First-principles data

With vdW-DF-cx, we obtain for PtTe (R-3m, #166) a density of 11.86 g/cm³, an energy above competing phases of -1 meV/atom and a states at Fermi level of 0.48 per eV per atom. With revTPSS, we obtain for FeCo7 (Fm-3m) a volume of 10.6 Å³ per atom.